DFT results

| crystal | case | functional | remark | E_seg,min (from a bulk Cu substitutional site, negative if bound) [eV] |
|---|---|---|---|---|
| Zn segregated at the Σ9 (114)[1-10] symmetric tilt grain boundary in fcc Cu | one impurity atom per 1.08 nm² | r2SCAN meta-GGA | this method missed its lab check | -0.08 |